At the CCSD(T)//PBE0-D3(BJ) level, the gas-phase reaction Te(OMe)2 + NH3 → Te(NH2)(OMe) + MeOH (remark: not checked against measurements) shows an enthalpy change of the reaction at 298 K of 6.7 kJ/mol.
According to ωB97M-V//ωB97X-D3(BJ), gas-phase ligand exchange between Rh(CH₂CHCH₂)₃ and AlH₃ to form RhH(CH₂CHCH₂)₂ and AlH₂(CH₂CHCH₂) (remark: not checked against measurements) has a ΔH of reaction at 298 K of 0.4 kJ/mol, a Gibbs free energy of the products relative to the reactants at 100 °C and 1 bar of -16.8 kJ/mol, a Gibbs free energy of the products relative to the reactants at 200 °C and 1 bar of -21.4 kJ/mol, a Gibbs free energy of the products relative to the reactants at 300 °C and 1 bar of -25.9 kJ/mol and a Gibbs free energy of the products relative to the reactants at 400 °C and 1 bar of -30.5 kJ/mol.
According to CCSD(T)//PBE0-D3(BJ), the gas-phase reaction B(NEtMe)3 → BH(NEtMe)2 + MeN=CHMe (remark: not checked against measurements) has an enthalpy change of the reaction at 298 K of 135.8 kJ/mol.
At the r²SCAN-D4//ωB97X-D3(BJ) level, gas-phase ligand exchange between WOF₄ and Zn(C₂H₅)₂ to form WO(C₂H₅)F₃ and Zn(C₂H₅)F (remark: not checked against measurements) shows a ΔH of reaction at 298 K of 15.6 kJ/mol.
At the PBE0-D3(BJ) level, the gas-phase reaction GaCl2(NHiPr) → GaCl2(NH2) + propene (remark: not checked against measurements) shows an enthalpy change of the reaction at 298 K of 78.6 kJ/mol and a ΔrS(298 K, 1 bar) of 179 J/(mol K).
At the CCSD(T)//ωB97X-D3(BJ) level, the gas-phase ligand exchange Al(CH3CH(CH3)O)(CH3)2 + BH3 → AlH(CH3CH(CH3)O)(CH3) + BH2CH3 (remark: not checked against measurements) shows a ΔH of reaction at 298 K of -8.3 kJ/mol.
According to r²SCAN-D4//PBE0-D3(BJ), the gas-phase reaction Al(CH3)3 → Al(CH3)2 + CH3 (remark: not checked against measurements) has a molar reaction enthalpy at 298 K of 319.9 kJ/mol.
According to ωB97M-V//ωB97X-D3(BJ), the insertion RhCl(PF₃)₂(g) + SiH₂(g) → Rh(SiH₂Cl)(PF₃)₂(g) (remark: this method missed its lab check on transition metals' reaction enthalpies) has a ΔH of reaction at 298 K of -283.6 kJ/mol, a Gibbs free energy of the products relative to the reactants at 100 °C and 1 bar of -224.3 kJ/mol, a Gibbs free energy of the products relative to the reactants at 200 °C and 1 bar of -207.9 kJ/mol, a Gibbs free energy of the products relative to the reactants at 300 °C and 1 bar of -191.5 kJ/mol and a Gibbs free energy of the products relative to the reactants at 400 °C and 1 bar of -175.3 kJ/mol.
At the CCSD(T)//ωB97X-D3(BJ) level, the gas-phase ligand exchange CuI + Si2H6 → CuH + SiH3SiH2I (remark: not checked against measurements) shows a ΔH of reaction at 298 K of 82.6 kJ/mol.
At the ωB97M(2)//PBE0-D3(BJ) level, the gas-phase reaction CH3F → CH2F + H (remark: not checked against measurements) shows a molar reaction enthalpy at 298 K of 422.6 kJ/mol.
At the ωB97M-V//PBE0-D3(BJ) level, the gas-phase reaction Hf(N(CH3)2)4 → Hf(N(CH3)2)3 + N(CH3)2 (remark: not checked against measurements) shows a molar reaction enthalpy at 298 K of 394.3 kJ/mol.
At the ωB97M(2)//PBE0-D3(BJ) level, the gas-phase reaction Se(OMe)2 + H2O → Se(OH)(OMe) + MeOH (remark: not checked against measurements) shows an enthalpy change of the reaction at 298 K of 15.8 kJ/mol.